PBEsol gives Ca7In3O2 (Cmmm) (pressurized to 1.5 GPa) a density of states within about 0.4 eV of the Fermi energy of 0.349 states/eV per atom.
PBEsol gives ordered PdPtSi0.75Ge0.25 (I4mm) a density of states within about 0.4 eV of the Fermi energy of 0.217 states/eV per atom.
r2SCAN gives AgNi2Pb (I4/mmm) a density of states within about 0.4 eV of the Fermi energy of 0.617 states/eV per atom and an energy relative to the I4/mmm phase of 0.53 meV per atom.
HSE06 gives CoMn6Ni4Pt (Amm2) a density of states within about 0.4 eV of the Fermi energy of 0.120 states/eV per atom, a near-EF spin polarization of 88.56 % and a largest local spin magnetic moment μ_spin of 3.987 μB.
HSE06 predicts that CoOTe (P4/nmm) has a density of states within about 0.4 eV of the Fermi energy of 0.204 states/eV per atom.
r2SCAN+rVV10 predicts that Mo2Sn3S6Se4 (P3m1) (remark: doubtful: the average over energy may be far from the value at the Fermi level itself, and can even change the other way) has a density of states within about 0.4 eV of the Fermi energy of 0.287 states/eV per atom.
HSE06 gives Cr10W (C2/m) (biaxially strained by +0.5% in the (010) plane) a density of states within about 0.4 eV of the Fermi energy of 0.439 states/eV per atom, a ΔE vs. the undeformed cell of 1.085 meV per atom and an avg. in-plane stress (+ = tension) of 2.952 GPa.
r2SCAN gives As2Cr2O5Pb3Sc2 (I4/mmm) a density of states within about 0.4 eV of the Fermi energy of 0.266 states/eV per atom and a largest local spin magnetic moment μ_spin of 3.278 μB.
r2SCAN predicts that Cr3Cu2S8Ta (R-3m) (up-up-down spin configuration) has a density of states within about 0.4 eV of the Fermi energy of 0.098 states/eV per atom, a near-EF spin polarization of 4.40 %, a largest local spin magnetic moment μ_spin of 2.697 μB and an energy relative to the ferromagnetically initialized state of 18.70 meV per Cr atom.
PBEsol predicts that TeV2 (C2/m) has a density of states within about 0.4 eV of the Fermi energy of 0.764 states/eV per atom.
r2SCAN gives MnCo5Ga6 (Cmmm) (on the lattice of MnCo5Al6) a density of states within about 0.4 eV of the Fermi energy of 0.441 states/eV per atom, a near-EF spin polarization of 9.10 % and a largest local spin magnetic moment μ_spin of 3.355 μB.
SCAN+rVV10 gives Ca2Nb2SnGe (Cmcm) a density of states within about 0.4 eV of the Fermi energy of 0.600 states/eV per atom.